Rh(110) with subsurface interstitial B, areal boron concentration 1.6 nm⁻², lowest-energy configuration with the atom in the first 2.15 Å below the surface by BEEF-vdW on rescaled rev-vdW-DF2 geometries (remark: the same calculation in rev-vdW-DF2 missed its lab check on pure metals; a host atom moved far off its site) -> absorption energy (B taken from gaseous BH3 minus 3/2 H2, negative if exothermic) -1.20 eV, energy relative to B on the surface 0.34 eV
a bilayer of GaSe-type GaInS2 (S-Ga-In-S from the bottom) on HfSe2 in AbC BccB stacking, sites lettered from the bottom, anions in capitals, strained to a common lattice by DFT (LDA) (remark: not checked against measurements) -> energy relative to AbC AbbA stacking 27.98 meV per unit cell, interlayer spacing between the facing atomic planes 3.048 Å, electrostatic potential step (vacuum above minus below) -391.2 mV, interlayer shear mode of rigid layers 10.8 cm-1, interlayer breathing mode of rigid layers 28.2 cm-1
H2O adsorbed on Ir(211) with a precoverage of 1.8 CH2CHCH2 nm⁻², supercell area of 1.09 nm² by rev-vdW-DF2 -> net Bader charge on the adsorbate 0.07 e, work function change on adsorption -0.04 eV, highest harmonic wavenumber of the adsorbate 3517 cm-1
GeTe [R3m], polar rhombohedral, (11-20) plane sheared in the [-1101] direction, all other stresses relaxed to zero by RPBE (remark: the structure may change to another form before the highest stress) -> true shear stress (at 6.6% shear strain) 1.28 GPa, true shear stress (at 7% shear strain) 1.33 GPa, true shear stress (at 8.8% shear strain) 1.47 GPa, true shear stress (at 10.5% shear strain) 1.51 GPa, true shear stress (at 12.2% shear strain) 1.45 GPa, true shear stress (at 14% shear strain) 1.13 GPa